Computed values

According to DD-PBE0 on HSE06 geometries, interstitial H next to interstitial N in wurtzite GaN [P63mc] (charge +1, spin 1/2, about C1 symmetry, nucleus: Ga with 4 N at 1.90 to 1.94 Å, 1.92 Å from the atom with the most spin) (remark: the isotropic part lacks core polarization) has a ⁶⁹Ga isotropic hyperfine coupling of -57.2 MHz and a dipolar hyperfine coupling T(⁶⁹Ga) (A∥ = A_iso + 2T) of -1.63 MHz.